NiFe(11-20) slab (space group No. 166), 6.2 Å thick film by PBE → DOS within ~0.2 eV of EF 1.020 states/eV per atom, spin polarisation of the electronic states near the Fermi level -64.08 %, largest on-site spin moment 3.062 Bohr magnetons
HfNbC2(11-20) slab (space group No. 166), 8.0 Å thick film by PBE → DOS within ~0.2 eV of EF 0.285 states/eV per atom
FeNiCu (space group P3m1), (11-20) surface, 6.2 Å film by PBEsol → DOS within ~0.2 eV of EF 0.866 states/eV per atom, spin polarisation of the electronic states near the Fermi level -56.24 %, largest on-site spin moment 2.869 Bohr magnetons
Ag, (001) slab, thickness ≈ 8 Å, Co substituted for the outermost Ag by LDA → DOS within ~0.2 eV of EF 1.790 states/eV per atom, spin polarisation of the electronic states near the Fermi level -83.69 %, largest on-site spin moment 1.857 Bohr magnetons
WCrSi4(100) slab (space group No. 65), 9.0 Å thick film by PBEsol (remark: doubtful) → DOS within ~0.2 eV of EF 0.646 states/eV per atom
ScTaB2 (space group Pmn21), (100) surface, 6.3 Å film by PBEsol → DOS within ~0.2 eV of EF 0.413 states/eV per atom
Mn2ZnAl(110) slab (space group No. 123), 7.7 Å thick film by PBEsol → DOS within ~0.2 eV of EF 0.852 states/eV per atom, spin polarisation of the electronic states near the Fermi level -26.91 %, largest on-site spin moment 3.026 Bohr magnetons
Pd4GeSi(100) slab (space group No. 12), 6.6 Å thick film by PBEsol → DOS within ~0.2 eV of EF 0.348 states/eV per atom
CaCO(100) slab (space group No. 107), 3.6 Å thick film by PBE+D3 → DOS within ~0.2 eV of EF 0.316 states/eV per atom
TiAl2 (space group I41/amd), (001) surface, 6.1 Å film by r2SCAN+rVV10 (remark: doubtful) → DOS within ~0.2 eV of EF 0.379 states/eV per atom
WC-type NbN(11-20) slab (space group No. 187), 8.9 Å thick film by vdW-DF → DOS within ~0.2 eV of EF 0.572 states/eV per atom
HfWN2 (space group P-3m1), (10-10) surface, 5.0 Å film by PBEsol → DOS within ~0.2 eV of EF 0.484 states/eV per atom
Ni2GeSi, (010) slab, thickness t ≈ 12 Å (ordered-cell indices) by r²SCAN → DOS within ~0.2 eV of EF 0.485 states/eV per atom
CoNiSi4 (space group R-3m), (11-20) surface, 7.5 Å film by LDA (remark: doubtful) → DOS within ~0.2 eV of EF 0.375 states/eV per atom
Ti2Sn (space group No. 194) by LDA (remark: doubtful) → DOS within ~0.2 eV of EF 0.558 states/eV per atom
FeB-type HfSi(100) slab (space group No. 62), 3.4 Å thick film by PBE → DOS within ~0.2 eV of EF 0.863 states/eV per atom
AuCuSn2(010) slab (space group No. 44), 15.8 Å thick film by PBE → DOS within ~0.2 eV of EF 0.468 states/eV per atom
2H-TaS2, isolated sheet, 4-layer stack by PBE+D3(BJ) → DOS within ~0.2 eV of EF 0.745 states/eV per atom
TiSnSe4 (space group Pmn21), sheet, 2 layers by optB88-vdW → DOS within ~0.2 eV of EF 0.302 states/eV per atom
NiAs-type VP(10-10) slab, 8.0 Å thick film by rVV10 → DOS within ~0.2 eV of EF 0.931 states/eV per atom
CaBi2(001) slab (space group No. 63), 6.8 Å thick film by PBEsol → DOS within ~0.2 eV of EF 0.951 states/eV per atom
Ta3VSe8 (space group No. 12), isolated sheet, 2-layer stack by r²SCAN → DOS within ~0.2 eV of EF 0.396 states/eV per atom
Fe2Co3 (space group No. 12) by PBEsol → DOS within ~0.2 eV of EF 1.022 states/eV per atom, spin polarisation of the electronic states near the Fermi level -42.10 %, largest on-site spin moment 2.446 Bohr magnetons
Ni3Sn(100) slab (space group No. 59), 10.5 Å thick film by PBEsol (remark: doubtful) → DOS within ~0.2 eV of EF 0.934 states/eV per atom
Ti2GaAl (space group Pmmm), (110) surface, 11.6 Å film by r²SCAN → DOS within ~0.2 eV of EF 0.938 states/eV per atom
Mg3Sn, (0001) slab, approximately 10 Å thick by r²SCAN → DOS within ~0.2 eV of EF 0.366 states/eV per atom
MnAlGe, (100) slab, thickness ≈ 8 Å, Fe substituted for the outermost Mn by optB86b-vdW → DOS within ~0.2 eV of EF 0.629 states/eV per atom, spin polarisation of the electronic states near the Fermi level -12.79 %, largest on-site spin moment 2.182 Bohr magnetons
TiTaRe2 (space group Fm-3m), (110) surface, 8.9 Å film by PBE → DOS within ~0.2 eV of EF 0.865 states/eV per atom
PtPdSi2(010) slab (space group No. 26), 12.0 Å thick film by r²SCAN → DOS within ~0.2 eV of EF 0.427 states/eV per atom
MoP, (10-10) slab, approximately 8 Å thick by PBE → DOS within ~0.2 eV of EF 0.637 states/eV per atom
Heusler ScCu2In(110) slab (space group No. 225), 9.1 Å thick film by PBEsol → DOS within ~0.2 eV of EF 0.623 states/eV per atom
MoPt2-type VNi2(010) slab, 5.3 Å thick film by LDA → DOS within ~0.2 eV of EF 1.722 states/eV per atom